Calculated properties

An O atom (bonded to 4 In and 1 Zn; to 3 In and 1 Zn without the defect; 3.01 Å from the defect) at an O vacancy holding one H (charge +1; as H on metal; the missing O was bonded to 2 In and 1 Zn; nearest metals Zn at 1.8 Å, In at 2.1 Å, In at 2.6 Å, In at 3.7 Å and Zn at 3.8 Å) in indium zinc oxide (amorphous, 2 In per 1 Zn) was studied in r2SCAN (remark: not checked against measurements; a learned potential made the glass; includes a lasting rearrangement of the glass; without the cell's charged background, about 0.2 eV higher per unit of positive charge; with the core hole its sign may differ), where its initial-state O 1s binding-energy shift (relative to its element's mean in the defect-free film) equals 0.12 eV and its initial-state O 1s binding-energy shift (relative to the same atom without the defect) equals 0.26 eV.